Calculated properties

strontium and tungsten co-doped tetragonal-phase HfO2 (P42/nmc), at 3.12% and 3.12% of cation sites, respectively, 0 GPa, Hf30SrWO64 quasirandom supercell, single configuration
functional: r2SCAN+rVV10
remark: the tetragonal cell is distorted, and is tetragonal only on average
mean atomic charge of Sr from Bader analysis: 1.59 e
mean atomic charge of Hf from Bader analysis: 2.74 e
mean atomic charge of W from Bader analysis: 3.11 e
mean atomic charge of O from Bader analysis: -1.36 e

orthorhombic Pbca (antipolar) HfO2 doped with Sr at a 3.12% cation-site fraction and O-deficient through 1.56% compensating and 3.12% uncompensated O-site vacancies, 0 GPa, Hf31SrO61 quasirandom supercell, single configuration
functional: r2SCAN+rVV10
mean atomic charge of Sr from Bader analysis: 1.57 e
mean atomic charge of Hf from Bader analysis: 2.64 e
mean atomic charge of O from Bader analysis: -1.37 e

antipolar orthorhombic (Pbca) Hf0.75Zr0.25O2 with Sr on 3.12% of the cation sites and compensating vacancies on 1.56% of the O sites, stress-free, one quasi-random Hf23Zr8SrO63 cell
functional: r2SCAN+rVV10
mean atomic charge of Sr from Bader analysis: 1.59 e
mean atomic charge of Hf from Bader analysis: 2.73 e
mean atomic charge of Zr from Bader analysis: 2.68 e
mean atomic charge of O from Bader analysis: -1.36 e